amorphous oxide with a metal composition of In:Ga:Zn = 2:1:3, O atom (of a hydroxyl; neighbours In at 2.16 Å (which has 6 O), In at 2.20 Å (6 O), In at 2.36 Å (6 O); H at 0.975 Å; 0.98 Å from the defect) at interstitial H (charge +1; as a hydroxyl; nearest metals In at 2.5 Å, Zn at 2.6 Å, In at 2.6 Å, Zn at 2.7 Å and Zn at 2.8 Å) by r2SCAN with half a core hole (remark: such values missed their lab check; a learned potential made the glass) -> defect-induced shift of the same atom's O K-edge onset 2.37 eV, O K-edge absorption centroid shift relative to the same atom without the defect 1.76 eV
reaction TiCpCl3(g) + 5 Al(C2H5)3(g) → Al3Ti(s) + AlCp(g) + AlCl3(g) + 15 C2H4(g) + 15/2 H2(g) by ωB97M-V with measured sublimation enthalpies and rev-vdW-DF2's formation energy of the solid (remark: this method missed its lab check) -> ΔH(298 K) of reaction 12.46 eV
gas-phase TiHF3···BH3 adduct formed prior to ligand exchange to TiH2F2 and BH2F, singlet by ωB97X-D3(BJ) -> molar entropy at 298 K and 1 bar referenced to the isolated reactants -156.0 J/(mol K), Ti–B bond length (additional bond between the reactants) 2.14 angstrom, Ti–B Mayer BO (additional inter-reactant bond) 0.62, Ti–H bond length (additional bond between the reactants) 1.99 angstrom, Ti–H Mayer BO (additional inter-reactant bond) 0.25, H–B bond length (additional bond between the reactants) 1.25 angstrom
beta-Si3N4 [P63/m], interstitial Ta, net spin 0 μB at charge -1 and 1 μB at charge -2, in a metastable form at charge -1 by DD-r2SCAN (remark: one charge is never the lowest (negative U); a lower electronic state was found; the same atoms are lower as another defect) -> configuration-coordinate difference ΔQ between the q = -1 and q = -2 equilibrium geometries 1.27 amu^½ Å, largest atom displacement on changing charge state, -1/-2 0.08 angstrom
wurtzite AlN, defect pair of substitutional Ga on the Al site and a N vacancy defect (GaAl–VN), charge 0, spin 1/2, about C1 symmetry, nucleus: N with 3 Al at 1.86 to 1.87 Å and 1 Ga at 1.99 Å, 1.99 Å from the atom with the most spin by HSE06 -> net p-electron spin within the atom's projector augmented-wave sphere 0.040 electrons
ZrSe2 monolayer capped by SnSSe (Se-Sn-S from the bottom), with the cap layer shifted 1/6 of the long in-plane cell diagonal from AbC CbA stacking, sites lettered from the bottom, anions in capitals, strained to a common lattice, AbC AcB is at 1/3 by r2SCAN+rVV10 (remark: not checked against measurements) -> stacking energy ΔE_stack relative to the AbC AcB registry 50.41 meV per unit cell, interlayer gap Δz between the interfacial atomic planes 3.487 angstrom, change in electrostatic potential from the bottom vacuum to the top vacuum -218.7 mV
gas-phase ion-pair formation e⁻ + AlCl2(OSiMe3) → AlCl2⁻ + OSiMe3⁺ (rearranged) + e⁻ by CCSD(T)//ωB97X-D3(BJ) (remark: not checked against measurements) -> 0 K thermochemical limit for the reaction 9.49 eV
bare W(110), O atom (in C4H10O2P; bonded to P, and to W of the surface; accepting an H bond from O) of reacted BuPO3H2 (split into C4H10O2P (on W) and OH (on W)), coverage 0.67 per nm² by RPBE ΔSCF on r2SCAN+rVV10 geometries (remark: not checked against measurements; other products may be lower) -> core-level O 1s binding-energy shift (relative to O bonded to P in gaseous BuPO3H2, after adding the adsorbate-free surface's work function) -1.00 eV